First-principles data

DFT (r2SCAN) gives Pd diffusion along the Σ5(210)[001] STGB in fcc Rh (remark: this method missed its lab check) an activation energy for migration of the Pd–vacancy pair on Rh sites along [001] of 1.30 eV, an activation energy for migration of the Pd–vacancy pair on Rh sites along [1-20] of 1.41 eV, an activation energy for migration of the Pd interstitial or interstitialcy along [001] of 1.23 eV and an activation energy for migration of the Pd interstitial or interstitialcy along [1-20] of 1.61 eV.